DFT results

At the DFT (PBEsol) level, W-doped Σ11 (113)[1-10] symmetric tilt grain boundary in fcc Ir (1 solute atom per 0.86 nm²) (remark: the same calculation in r2SCAN missed its lab check) shows a solute binding energy at the most stable site relative to a substitutional site in bulk Ir, negative if bound of -0.06 eV.